Computed values

| Crystal | Space group | Theory | Result |
|---|---|---|---|
| Hf2CuZn16 | R3m | r²SCAN | unscreened plasma energy of free electrons 4.14 eV; least unscreened plasma energy over polarisations 4.04 eV; lowest plasmon 13.24 eV; sunlight absorbed by an opaque piece 40 %; daylight through a 10 nm film 17 %; width of hyperbolic range 0.00 eV |
| ZnNiScO₄ | C2/c, #15 | HSE | theoretical band gap 2.0 eV |
| PdTeO₄ | P2₁/c, #14 | r²SCAN | electron density of states mass 0.80 m_e; effective density of conduction states at 300 K 1.8e+19 per cm³; distance to the next conduction band of its spin 0.63 eV; hole mass 2.2 m_e; hole density of states mass 6.8 m_e; effective density of valence states at 300 K 4.4e+20 per cm³ |
| Ca₂AuAl₇ | P4mm, #99 | r²SCAN | mean interband ε2 from 800 to 2500 nm 31 |